First-principles data

r2SCAN+rVV10 gives tetragonal As5Ca8S (space group #82) a compression modulus of 50 GPa.
r2SCAN meta-GGA gives VIrAl2 (space group P4/mmm) an imaginary dielectric function ε2 (interband only) at 0.5 eV of 11, an imaginary dielectric function ε2 (interband only) at 0.75 eV of 20, an imaginary dielectric function ε2 (interband only) at 1 eV of 21, an imaginary dielectric function ε2 (interband only) at 1.25 eV of 22, an imaginary dielectric function ε2 (interband only) at 1.5 eV of 24 and an imaginary dielectric function ε2 (interband only) at 2 eV of 32.
r2SCAN meta-GGA predicts that hexagonal AuC2GeMn4 (space group #187) has a mean Bader effective charge QB of Mn of 0.96 e, a mean Bader effective charge QB of Au of -0.64 e, a mean Bader effective charge QB of Ge of -0.46 e and a mean Bader effective charge QB of C of -1.38 e.
r2SCAN meta-GGA gives β-Cu2V2O7 (space group C2/c) a minimum V–O interatomic distance of 1.65 angstrom and a minimum Cu–O interatomic distance of 1.90 angstrom.
r2SCAN meta-GGA gives orthorhombic Ag5Ba6Bi (space group #71) a n(Bi 6p) per atom summed over filled states of 4.8 and a centre of gravity of the occupied Bi 6p states with respect to the Fermi energy of -1.88 eV.
r2SCAN meta-GGA predicts that Pd6In5Sn (space group Cmmm) has a N(EF) with SOC of 0.32 per eV per atom.
r2SCAN meta-GGA gives orthorhombic CuMgNi (space group #74) a resistivity × MFP, worst axis of 10.8 ×10⁻¹⁶ Ω m².
r2SCAN shifted to the HSE06 gap gives triclinic H7N2O12P3Zn4 (space group #2) a n∞ of 1.58, an optical permittivity ε_opt of 2.48, an index of refraction at 589 nm of 1.59, a long-wavelength refractive-index anisotropy of 0.010, a refractive-index anisotropy at 589 nm of 0.011 and an Abbe number of 70.
r2SCAN meta-GGA predicts that monoclinic O8P2SrTh (space group #5) has an energy above hull (E_hull) of 0.0 meV atom⁻¹, an atomization energy per atom of 6.29 eV per atom, a density of 5.12 g/cc and a ΔEf with SOC of -3.187 eV per atom.
r2SCAN meta-GGA predicts that tetragonal Cs2O16S3U2 (space group #113) has an energy spacing of the two uppermost valence bands of 0.00 eV.
r2SCAN meta-GGA gives orthorhombic Ga2Sb2Zr5 (space group #64) a compression modulus of 110 GPa.
r2SCAN meta-GGA gives Y6Ir5Au (space group Immm) a C11 of 203 GPa, a C12 of 102 GPa, a C13 of 94.8 GPa, a C22 of 176 GPa, a C23 of 101 GPa and a C33 of 204 GPa.